Simulation summary

Q: What does rVV10 give for a two-dimensional (2D) nanosheet of GaAlS3 in Cmc21, no. 36 (2 layers)?
A: The me* is 0.37 mₑ.

Task: estimate the GGA-PBEsol result for CoGaGe in Pnma, no. 62.
Answer: D(E) averaged from about 0.4 eV below to about 0.4 eV above EF 0.581 states/eV per atom

Q: What does r2SCAN+D3(BJ)-ATM give for YGe2NbO6 in Amm2, no. 38?
A: The harmonic mean of the directional hole effective masses is 1.001 mₑ.

Q: What does r2SCAN+SOC give for SrPt3Si2 in P6/mmm, no. 191?
A: The heat of formation is -0.87 eV per atom.

Task: estimate the GGA-PBEsol result for Te-site Ge in zinc telluride (1 in 16) (remark: doubtful: the moment doesn't fit the electron count, so bands are partly filled on this k-mesh).
Answer: M_tot per cell 0.889 μ_B and max. atomic spin moment ms 0.151 μ_B

Q: What does HISS give for a (100) slab of Ba2Y2Ge2O in I4/mmm, no. 139 (4.6 Å film)?
A: The EA is 1.74 eV.

Q: What does r2SCAN meta-GGA give for Ga-site Sn (site 3 of 3) in Ba2Pt3PdGa4 in C222, no. 21 (1 in 12)?
A: The substitution energy is 0.11 eV.

Q: What does HSE06 hybrid DFT give for a (001) slab of Hf2Zr2C3 in P-1, no. 2 (5.6 Å film)?
A: The electron work function is 2.98 eV.

Task: estimate the MN15-L result for MgNiP in P63/mmc, no. 194.
Answer: D(E) averaged from about 0.4 eV below to about 0.4 eV above EF 0.468 states/eV per atom

Task: estimate the BEEF-vdW result for Ag5ZnP in P4/mmm, no. 123.
Answer: calculated electronic band gap 0.00 eV

Q: What does PBEsol+D3(BJ) give for a neutral P vacancy (site 1 of 4) in Ga6P4AsSb in P3m1, no. 156 (36-atom cell, from the pure elements) (remark: doubtful: it includes the strain energy of another functional's geometry)?
A: The defect formation enthalpy ΔHf is 3.08 eV.

Task: estimate the GGA-PBEsol result for a neutral Hf vacancy in HfTiN2 in R-3m, no. 166 (28-atom cell).
Answer: D(E) averaged from about 0.4 eV below to about 0.4 eV above EF 0.295 states/eV per atom

Task: estimate the r2SCAN meta-GGA result for a neutral As interstitial in TiNbCAs in P63mc (32-atom cell, from the pure elements).
Answer: defect formation enthalpy ΔHf 5.97 eV

Q: What does DFT-LDA give for IrCo in R-3m, no. 166?
A: The net spin moment is 0.77 Bohr magnetons per atom.

Q: What does r2SCAN meta-GGA give for a (10-10)-cut slab of Sr2LaAg6 (about 14 Å thick ({11-20} on the underlying hexagonal axes))?
A: The calculated electronic band gap is 0.00 eV.

Q: What does GGA-PBEsol give for Si-site Ag in SiC2N4 in Pn-3m, no. 224 (1 in 4)?
A: The calculated widest band gap in the vicinity of the Fermi level is 2.664 eV and the calculated HOMO-LUMO energy gap ΔEHL is 0.000 eV.

Task: estimate the r2SCAN meta-GGA result for Ge-site Li in D019 Fe3Ge in P63/mmc, no. 194 (1 in 6).
Answer: D(E) averaged from about 0.4 eV below to about 0.4 eV above EF 0.568 states/eV per atom, spin polarisation in the vicinity of the Fermi level -31.53 %, M_tot per cell 46.02 μ_B and max. atomic spin moment ms 2.719 μ_B

Q: What does rev-vdW-DF2 give for Zn-site Cd (site 2 of 3) in Sr2AuZn4Sn3 in C222, no. 21 (1 in 12) (remark: doubtful: it includes the strain energy of another functional's geometry)?
A: The substitution energy is 0.07 eV.

Task: estimate the r2SCAN meta-GGA result for a (11-20) slab of La2RuAlO6 in R-3, no. 148 (11.1 Å film).
Answer: max. atomic spin moment ms 0.663 μ_B

Q: What does HISS give for RuFeTe4 in P2/m, no. 10?
A: The calculated widest band gap in the vicinity of the Fermi level is 1.308 eV and the calculated HOMO-LUMO energy gap ΔEHL is 1.308 eV.

Q: What does GGA-PBEsol give for Sb substituting for Si (4-fold site) in Zr2NiSi2 in C2/m (1 in 12)?
A: The substitution energy is 1.23 eV.

Task: estimate the HSE06 hybrid DFT result for Ge substituting for Si in Ba2SiSe4 in P21/m (1 in 4).
Answer: calculated widest band gap in the vicinity of the Fermi level 2.913 eV and calculated HOMO-LUMO energy gap ΔEHL 2.913 eV

Task: estimate the r2SCAN+D3(BJ) result for Ta3W2C5 in Immm, no. 71.
Answer: D(E) averaged from about 0.2 eV below to about 0.2 eV above EF 0.357 states/eV per atom

Task: estimate the GGA-PBEsol result for LaScSn6 in P4/mmm, no. 123.
Answer: D(E) averaged from about 0.4 eV below to about 0.4 eV above EF 0.556 states/eV per atom

Q: What does rVV10 give for AsSeCl in P63mc, no. 186?
A: The lowest ω_opt(Γ) (< 0 if imaginary) is 27.08 cm⁻¹.

Task: estimate the GGA-PBEsol result for SrHg3 in P63/mmc, no. 194.
Answer: D(E) averaged from about 0.4 eV below to about 0.4 eV above EF 0.470 states/eV per atom

Q: What does r2SCAN meta-GGA give for Co substituting for Mo in Mo3Al2C in P4132 (1 in 12)?
A: The D(E) averaged from about 0.4 eV below to about 0.4 eV above EF is 0.590 states/eV per atom.

Task: estimate the r2SCAN meta-GGA result for Te-site P (6-fold site) in a sheet of VTe5 (1 in 30) (remark: doubtful).
Answer: electron work function 4.54 eV

Task: estimate the rMS-RPBEl result for Nb-site Bi (site 1 of 2) in HfTaNb4N6 in P-6m2, no. 187 (25% Bi).
Answer: D(E) averaged from about 0.4 eV below to about 0.4 eV above EF 0.262 states/eV per atom

Task: estimate the r2SCAN meta-GGA result for a (10-10) slab of LiRhS2 in P-3m1, no. 164 (6.2 Å film).
Answer: EA 5.39 eV

Q: What does GGA-PBEsol give for the (010) surface of Mn2Ag2AlS6 in C2/m (15.2 Å film)?
A: The net spin moment is 0.52 Bohr magnetons per atom.

Q: What does HSE06 hybrid DFT give for MgCdTeSe in Cc, no. 9?
A: The me* is 0.16 mₑ.